Computed values

PBEsol on HSE06 geometries predicts that Mo on Ga's site in wurtzite GaN [P63mc] (charge +2, spin 1/2, about Cs symmetry, nucleus: Ga with 4 N at 1.93 to 2.03 Å, 3.26 Å from the atom with the most spin, mean of 2 alike) (remark: the isotropic part lacks core polarization) has a Fermi contact term for ⁶⁹Ga of 73.0 MHz and a Ga-69 dipolar hyperfine constant A_dip (A∥ = A_iso + 2A_dip) of 5.28 MHz.